Calculated properties

| Crystal | Space group | System | lab value | Functional | Remark | Result |
|---|---|---|---|---|---|---|
| KLaCr$_2$O$_6$ | #123 | - | - | DFT-PBE | - | mean atomic volume 11 A^3/atom |
| h-boron nitride | - | - | band gap = 6.4 eV (hexagonal, approximate) | DFT-r2SCAN | - | calculated E$_{gap}$ 4.1 eV |
| MgIn2HfO6 | P-3m1 | - | - | DFT-r2SCAN | - | static k value 19 |
| sodium wolframate | #63 | - | - | B3LYP | - | calculated smallest direct gap 6.464 eV |
| TiWO$_5$ | #107 | - | - | DFT-PBE | - | mean atomic volume 18 A^3/atom |
| monoclinic InAlGa2S6 | Cm, no. 8 | - | - | MACE-MPA-0 (machine-learned potential) | - | G$_H$ 27.04 GPa; Hill Young's modulus E$_H$ 70.37 GPa; Poisson's ratio from the Hill-averaged bulk and shear moduli 0.301; longitudinal sound velocity v$_l$ (polycrystalline) 5.024 km s⁻¹; polycrystalline shear wave velocity 2.680 km s⁻¹; Θ$_D$ (elastic) 323.6 K |
| ZrV$_5$CN$_5$ | #156 | biaxially strained by +2% in the (0001) plane | - | DFT-PBEsol | - | density of states within about 0.4 eV of the Fermi energy 0.501 states/eV per atom; strain energy per atom 14.07 meV per atom; mean in-plane normal stress in the tension-positive convention 12.13 GPa |
| Ir$_5$Co$_3$Al$_8$ | #47 | - | - | DFT-PBE | doubtful: it includes the strain energy of another functional's geometry | formation energy from the elements -0.8 eV per atom |